{"formula": "rhombohedral ZnInGaO4 (indium gallium zinc oxide)", "sg": "R3m, #160", "case": "aluminum-on-indium substitution (Al_In)", "xc": "DFT-HSE06", "remark": "this charge state isn't settled", "shortest Al–O bond length, q = +2 [angstrom]": 1.83, "displacement of Al from the lattice site in charge state +2 [angstrom]": 0.29, "shortest Al–O bond length, q = 0 [angstrom]": 1.99, "displacement of Al from the lattice site in charge state 0 [angstrom]": 0.01}